Calculated properties

| compound | symmetry | case | theory | remark | result |
|---|---|---|---|---|---|
| NiYSi | P4/nmm, #129 | - | PET-OMat-S (machine-learned potential) | - | elastic constant C44 53.82 GPa; Poisson's ratio (Hill average) 0.276; longitudinal speed of sound in a polycrystal 5.503 km/s; transverse speed of sound in a polycrystal 3.062 km/s; elastic Debye temperature 389.7 K |
| cristobalite-type boron phosphate | I-4, #82 | at a pressure of 4 GPa | DFT-r2SCAN | - | calculated smallest direct gap 8.906 eV |
| BeCdSSe | Cm, #8 | - | DFT-HSE06 | - | calculated smallest direct gap 2.437 eV |
| YPt2Ag | I4/mmm | - | DFT-PBEsol | - | bulk modulus 154 GPa |
| AgAsSnS4 | Imma, #74 | - | DFT-HSE06 | - | calculated smallest direct gap 1.420 eV |
| Hf3CdN4 | Pm-3m, #221 | - | DFT (LDA) | - | volume 11 Å³/atom |
| NaTaO2 | P63/mmc | - | r2SCAN+D3(BJ) | - | formation energy -2.5 eV/atom |
| ZrLiCsF6 | P312, #149 | - | PET-MAD-S 1.6 (machine-learned potential) | - | shear modulus (Hill average) 11.01 GPa; Young's modulus (Hill average) 29.06 GPa; elastic constant C11 45.13 GPa; elastic constant C12 20.91 GPa; elastic constant C13 17.32 GPa; elastic constant C33 41.48 GPa |
| SrCsAs | P4/nmm, #129 | - | DFT-HSE06 | - | calculated band gap 1.6 eV |
| KSbTe2 | R3m, #160 | - | DFT-PBEsol | - | lowest optical phonon at the zone centre (negative if imaginary) 74.96 cm⁻¹ |
| In2HgSrGe | I4mm, #107 | - | DFT-PBEsol | without LO-TO splitting | highest zone-center phonon frequency 190 cm-1 |
| AgZn2CoMg2 | C2/m, #12 | - | PET-OMat-S (machine-learned potential) | - | formation energy -0.1 eV/atom |
| Zn2BeHgS4 | R3m, #160 | - | DFT (LDA) | - | volume 19 Å³/atom |
| Y2S2Se | Immm, #71 | - | PET-OMAD-S (machine-learned potential) | without LO-TO splitting | highest zone-center phonon frequency 301 cm-1 |
| Ti2Bi | I4/mmm | +3% biaxial strain in the (100) plane | AM05 | - | density of states within about 0.2 eV of the Fermi level 1.310 states/eV per atom |
| AlPtTa | Imma, #74 | - | optPBE-vdW | - | density of states within about 0.2 eV of the Fermi level 0.598 states/eV per atom |
| Zn3AgKS3O | Cm, #8 | - | DFT-PBEsol | - | formation energy -0.8 eV/atom |
| SnSi2O6 | C2, #5 | - | DFT (LDA) | doubtful: it includes the strain energy of another functional's geometry | energy of mixing from SiO2 and SnO2 in the P3221 structure 11.67 meV/atom |
| SrCr2C2 | I4/mmm | - | N12 | - | volume 14 Å³/atom |
| SnIrZrLi | F-43m, #216 | - | vdW-DF-cx | - | hole mass (harmonic mean over directions) 0.670 m_e |
| Sb4O4SeS | Pm, #6 | - | HSE06+D3(BJ) | - | volume 20 Å³/atom |
| 4H-tin disulfide | - | under +1.8% shear between [0001] and [1-100] | rVV10 | - | lowest optical phonon at the zone centre (negative if imaginary) 27.68 cm⁻¹ |
| cadmium indium sulfide (CdIn2S4) | I-4, #82 | - | PET-OMAD-S (machine-learned potential) | - | shear modulus (Hill average) 16.71 GPa; Young's modulus (Hill average) 42.17 GPa; elastic constant C11 41.15 GPa; elastic constant C12 22.02 GPa; elastic constant C13 23.75 GPa; elastic constant C33 45.02 GPa |
| Ba2SeH2 | P-3m1, #164 | - | DFT-PBEsol | - | hole mass (harmonic mean over directions) 0.618 m_e; shear modulus (Hill average) 18.81 GPa; Young's modulus (Hill average) 47.66 GPa; elastic constant C11 56.68 GPa; elastic constant C12 19.28 GPa |